Calculated properties

pair of neutral Si and Ca atoms in vacuum, energetically most favorable electronic state identified by scalar-relativistic r2SCAN => E(HOMO) at a distance of 1.6 Å -3.44 eV, E(HOMO) at a distance of 1.8 Å -3.24 eV, E(HOMO) at a distance of 2 Å -3.44 eV, E(HOMO) at a distance of 2.2 Å -3.57 eV, E(HOMO) at a distance of 2.4 Å -3.75 eV
pair of neutral F and Zn atoms in vacuum, energetically most favorable electronic state identified by scalar-relativistic r2SCAN => E(HOMO) at a distance of 0.15 Å -1.37 eV, E(HOMO) at a distance of 0.2 Å -1.74 eV, E(HOMO) at a distance of 0.25 Å -1.93 eV, E(HOMO) at a distance of 0.3 Å -4.73 eV, E(HOMO) at a distance of 0.35 Å -3.92 eV, E(HOMO) at a distance of 0.4 Å -3.58 eV
pair of neutral Xe and Cs atoms in vacuum, energetically most favorable electronic state identified by scalar-relativistic r2SCAN => E(HOMO) at a distance of 0.8 Å -4.06 eV, E(HOMO) at a distance of 0.9 Å -3.03 eV, E(HOMO) at a distance of 1 Å -3.11 eV, E(HOMO) at a distance of 1.1 Å -2.69 eV, E(HOMO) at a distance of 1.2 Å -1.84 eV, E(HOMO) at a distance of 1.3 Å -2.59 eV
pair of neutral Cl and Ar atoms in vacuum, energetically most favorable electronic state identified by scalar-relativistic r2SCAN => E(HOMO) at a distance of 0.45 Å -1.06 eV, E(HOMO) at a distance of 0.5 Å -1.38 eV, E(HOMO) at a distance of 0.6 Å -2.50 eV, E(HOMO) at a distance of 0.7 Å -3.30 eV, E(HOMO) at a distance of 0.8 Å -4.03 eV, E(HOMO) at a distance of 0.9 Å -2.07 eV
pair of neutral He and Re atoms in vacuum, energetically most favorable electronic state identified by scalar-relativistic r2SCAN => E(HOMO) at a distance of 1.4 Å -4.51 eV, E(HOMO) at a distance of 1.5 Å -4.51 eV, E(HOMO) at a distance of 1.6 Å -4.60 eV, E(HOMO) at a distance of 1.8 Å -4.46 eV, E(HOMO) at a distance of 2 Å -4.46 eV, E(HOMO) at a distance of 2.2 Å -4.52 eV
pair of neutral H and As atoms in vacuum, energetically most favorable electronic state identified by scalar-relativistic r2SCAN => E(HOMO) at a distance of 1.2 Å -6.25 eV, E(HOMO) at a distance of 1.3 Å -6.23 eV
an isolated pair of neutral Cr and Cu atoms, lowest electronic state found by scalar-relativistic r2SCAN => E(HOMO) at a distance of 1.2 Å -3.98 eV, E(HOMO) at a distance of 1.3 Å -3.91 eV, E(HOMO) at a distance of 1.4 Å -3.84 eV, E(HOMO) at a distance of 1.5 Å -3.78 eV, E(HOMO) at a distance of 1.6 Å -3.78 eV, E(HOMO) at a distance of 1.8 Å -3.88 eV
pair of neutral Na and W atoms in vacuum, energetically most favorable electronic state identified by scalar-relativistic r2SCAN => E(HOMO) at a distance of 2 Å -3.88 eV, E(HOMO) at a distance of 2.2 Å -3.80 eV, E(HOMO) at a distance of 2.4 Å -3.74 eV, E(HOMO) at a distance of 2.6 Å -3.63 eV
an isolated pair of neutral Tl and Pb atoms, lowest electronic state found by scalar-relativistic r2SCAN => E(HOMO) at a distance of 0.45 Å -2.47 eV, E(HOMO) at a distance of 0.5 Å -1.95 eV, E(HOMO) at a distance of 0.6 Å -3.16 eV, E(HOMO) at a distance of 0.7 Å -2.63 eV, E(HOMO) at a distance of 0.8 Å -1.88 eV, E(HOMO) at a distance of 0.9 Å -1.85 eV
pair of neutral Be and Ta atoms in vacuum, energetically most favorable electronic state identified by scalar-relativistic r2SCAN => E(HOMO) at a distance of 1.6 Å -4.12 eV, E(HOMO) at a distance of 1.8 Å -4.13 eV, E(HOMO) at a distance of 2 Å -4.15 eV, E(HOMO) at a distance of 2.2 Å -4.12 eV
pair of neutral Mn and Rh atoms in vacuum, energetically most favorable electronic state identified by scalar-relativistic r2SCAN => E(HOMO) at a distance of 2 Å -4.26 eV
an isolated pair of neutral N and Na atoms, lowest electronic state found by scalar-relativistic r2SCAN => E(HOMO) at a distance of 0.7 Å -3.15 eV, E(HOMO) at a distance of 0.8 Å -3.62 eV, E(HOMO) at a distance of 0.9 Å -3.99 eV, E(HOMO) at a distance of 1 Å -4.19 eV, E(HOMO) at a distance of 1.1 Å -4.28 eV, E(HOMO) at a distance of 1.2 Å -4.29 eV
pair of neutral Pd and Pt atoms in vacuum, energetically most favorable electronic state identified by scalar-relativistic r2SCAN => E(HOMO) at a distance of 0.4 Å -4.58 eV, E(HOMO) at a distance of 0.45 Å -4.38 eV, E(HOMO) at a distance of 0.5 Å -5.09 eV, E(HOMO) at a distance of 0.6 Å -5.90 eV, E(HOMO) at a distance of 0.7 Å -5.56 eV, E(HOMO) at a distance of 0.8 Å -5.33 eV
pair of neutral Rh and Bi atoms in vacuum, energetically most favorable electronic state identified by scalar-relativistic r2SCAN => E(HOMO) at a distance of 0.9 Å -5.03 eV, E(HOMO) at a distance of 1 Å -4.98 eV, E(HOMO) at a distance of 1.1 Å -4.89 eV, E(HOMO) at a distance of 1.2 Å -4.68 eV, E(HOMO) at a distance of 1.3 Å -4.63 eV, E(HOMO) at a distance of 1.4 Å -4.23 eV
pair of neutral Sc and Rh atoms in vacuum, energetically most favorable electronic state identified by scalar-relativistic r2SCAN => E(HOMO) at a distance of 1.2 Å -3.53 eV, E(HOMO) at a distance of 1.3 Å -3.57 eV, E(HOMO) at a distance of 1.4 Å -3.65 eV, E(HOMO) at a distance of 1.5 Å -3.76 eV, E(HOMO) at a distance of 1.6 Å -3.91 eV, E(HOMO) at a distance of 1.8 Å -4.18 eV
pair of neutral Ni and Y atoms in vacuum, energetically most favorable electronic state identified by scalar-relativistic r2SCAN => E(HOMO) at a distance of 2 Å -3.41 eV
an isolated pair of neutral Sn and I atoms, lowest electronic state found by scalar-relativistic r2SCAN => E(HOMO) at a distance of 0.8 Å -3.00 eV, E(HOMO) at a distance of 0.9 Å -2.24 eV, E(HOMO) at a distance of 1 Å -2.19 eV, E(HOMO) at a distance of 1.1 Å -2.38 eV, E(HOMO) at a distance of 1.2 Å -2.56 eV, E(HOMO) at a distance of 1.3 Å -2.72 eV
an isolated pair of neutral N and S atoms, lowest electronic state found by scalar-relativistic r2SCAN => E(HOMO) at a distance of 0.35 Å -3.86 eV, E(HOMO) at a distance of 0.4 Å -3.78 eV, E(HOMO) at a distance of 0.45 Å -3.65 eV, E(HOMO) at a distance of 0.5 Å -3.51 eV, E(HOMO) at a distance of 0.6 Å -3.22 eV, E(HOMO) at a distance of 0.7 Å -4.33 eV
an isolated pair of neutral Si and Xe atoms, lowest electronic state found by scalar-relativistic r2SCAN => E(HOMO) at a distance of 0.6 Å -3.33 eV, E(HOMO) at a distance of 0.7 Å -3.12 eV, E(HOMO) at a distance of 0.8 Å -3.16 eV, E(HOMO) at a distance of 0.9 Å -3.68 eV, E(HOMO) at a distance of 1 Å -3.58 eV, E(HOMO) at a distance of 1.1 Å -3.54 eV
an isolated pair of neutral Rb and In atoms, lowest electronic state found by scalar-relativistic r2SCAN => E(HOMO) at a distance of 0.3 Å -4.31 eV, E(HOMO) at a distance of 0.35 Å -3.38 eV, E(HOMO) at a distance of 0.4 Å -2.72 eV, E(HOMO) at a distance of 0.45 Å -3.83 eV, E(HOMO) at a distance of 0.5 Å -2.80 eV, E(HOMO) at a distance of 0.6 Å -3.41 eV
pair of neutral Li and Ga atoms in vacuum, energetically most favorable electronic state identified by scalar-relativistic r2SCAN => E(HOMO) at a distance of 0.7 Å -5.53 eV, E(HOMO) at a distance of 0.8 Å -5.29 eV, E(HOMO) at a distance of 0.9 Å -5.09 eV, E(HOMO) at a distance of 1 Å -4.89 eV, E(HOMO) at a distance of 1.1 Å -4.68 eV, E(HOMO) at a distance of 1.2 Å -4.47 eV
pair of neutral Te and Ir atoms in vacuum, energetically most favorable electronic state identified by scalar-relativistic r2SCAN => E(HOMO) at a distance of 0.4 Å -2.86 eV, E(HOMO) at a distance of 0.45 Å -5.81 eV, E(HOMO) at a distance of 0.5 Å -6.73 eV, E(HOMO) at a distance of 0.6 Å -2.21 eV, E(HOMO) at a distance of 0.7 Å -3.15 eV, E(HOMO) at a distance of 0.8 Å -3.94 eV
pair of neutral Y and Rh atoms in vacuum, energetically most favorable electronic state identified by scalar-relativistic r2SCAN => E(HOMO) at a distance of 0.3 Å -3.17 eV, E(HOMO) at a distance of 0.35 Å -2.81 eV, E(HOMO) at a distance of 0.4 Å -1.75 eV, E(HOMO) at a distance of 0.45 Å -3.11 eV, E(HOMO) at a distance of 0.5 Å -3.06 eV, E(HOMO) at a distance of 0.6 Å -2.61 eV
pair of neutral B and Ni atoms in vacuum, energetically most favorable electronic state identified by scalar-relativistic r2SCAN => E(HOMO) at a distance of 1.4 Å -4.77 eV
pair of neutral C and Br atoms in vacuum, energetically most favorable electronic state identified by scalar-relativistic r2SCAN => E(HOMO) at a distance of 0.4 Å -3.30 eV, E(HOMO) at a distance of 0.45 Å -3.15 eV, E(HOMO) at a distance of 0.5 Å -2.99 eV, E(HOMO) at a distance of 0.6 Å -3.10 eV, E(HOMO) at a distance of 0.7 Å -3.48 eV, E(HOMO) at a distance of 0.8 Å -3.39 eV
pair of neutral F and Al atoms in vacuum, energetically most favorable electronic state identified by scalar-relativistic r2SCAN => E(HOMO) at a distance of 1.4 Å -5.93 eV
pair of neutral Cr and Y atoms in vacuum, energetically most favorable electronic state identified by scalar-relativistic r2SCAN => E(HOMO) at a distance of 0.25 Å -3.99 eV, E(HOMO) at a distance of 0.3 Å -5.04 eV, E(HOMO) at a distance of 0.35 Å -4.99 eV, E(HOMO) at a distance of 0.4 Å -5.31 eV, E(HOMO) at a distance of 0.45 Å -4.37 eV, E(HOMO) at a distance of 0.5 Å -3.99 eV
pair of neutral Ge and Re atoms in vacuum, energetically most favorable electronic state identified by scalar-relativistic r2SCAN => E(HOMO) at a distance of 0.8 Å -4.61 eV, E(HOMO) at a distance of 0.9 Å -4.64 eV, E(HOMO) at a distance of 1 Å -4.68 eV, E(HOMO) at a distance of 1.1 Å -4.72 eV, E(HOMO) at a distance of 1.2 Å -4.30 eV, E(HOMO) at a distance of 1.3 Å -4.25 eV
an isolated pair of neutral Al and Ca atoms, lowest electronic state found by scalar-relativistic r2SCAN => E(HOMO) at a distance of 1.6 Å -2.61 eV, E(HOMO) at a distance of 1.8 Å -3.29 eV, E(HOMO) at a distance of 2 Å -3.43 eV, E(HOMO) at a distance of 2.2 Å -3.62 eV, E(HOMO) at a distance of 2.4 Å -3.63 eV, E(HOMO) at a distance of 2.6 Å -3.42 eV
an isolated pair of neutral P and Au atoms, lowest electronic state found by scalar-relativistic r2SCAN => E(HOMO) at a distance of 1.2 Å -5.65 eV, E(HOMO) at a distance of 1.3 Å -5.47 eV, E(HOMO) at a distance of 1.4 Å -5.39 eV, E(HOMO) at a distance of 1.5 Å -5.37 eV, E(HOMO) at a distance of 1.6 Å -5.41 eV, E(HOMO) at a distance of 1.8 Å -5.54 eV
pair of neutral O and Au atoms in vacuum, energetically most favorable electronic state identified by scalar-relativistic r2SCAN => E(HOMO) at a distance of 0.5 Å -5.66 eV, E(HOMO) at a distance of 0.6 Å -5.02 eV, E(HOMO) at a distance of 0.7 Å -4.81 eV, E(HOMO) at a distance of 0.8 Å -4.64 eV, E(HOMO) at a distance of 0.9 Å -4.44 eV, E(HOMO) at a distance of 1 Å -4.36 eV
pair of neutral Be and Cs atoms in vacuum, energetically most favorable electronic state identified by scalar-relativistic r2SCAN => E(HOMO) at a distance of 0.9 Å -3.46 eV, E(HOMO) at a distance of 1 Å -3.39 eV, E(HOMO) at a distance of 1.1 Å -3.32 eV, E(HOMO) at a distance of 1.2 Å -3.27 eV, E(HOMO) at a distance of 1.3 Å -3.23 eV, E(HOMO) at a distance of 1.4 Å -3.20 eV